Computed values

A surface O atom (bonded to Si, and to Si of the adsorbate; 0.7 Å above the adsorbate-free surface's top heavy atom) beside the adsorbed product of the step SiMe3(NMe2) → SiMe3* + NMe2* on siloxane-terminated α-quartz SiO2(0001) surface (areal coverage of 0.70 per square nanometer) was studied in HSE06 ΔSCF on r2SCAN+rVV10 geometries (remark: its lab check passed, but had no case like this; the product may have lower forms), where its O 1s core-level binding energy (CLBE, from the surface's pre-adsorption vacuum level, aligned to one measured peak) equals 537.38 eV and its O 1s relative binding energy (substrate line set to zero) equals -0.92 eV. An O atom (bonded to Ru, and to Hf of the surface) of intact adsorbed RuO4 on fluorinated (001) surface of monoclinic HfO2 with a bridging F coverage of 7.6 nm⁻² (areal coverage of 0.95 per square nanometer) was studied in HSE06 ΔSCF on r2SCAN+rVV10 geometries (remark: its lab check passed, but had no case like this; one of several forms of this termination; the surface is metastable, as it has a lower form; less sure, as electrons probably drifted into a level that the hole pulls down), where its O 1s core-level binding energy (CLBE, from the surface's pre-adsorption vacuum level, aligned to one measured peak) equals 538.44 eV and its O 1s relative binding energy (substrate line set to zero) equals 1.96 eV.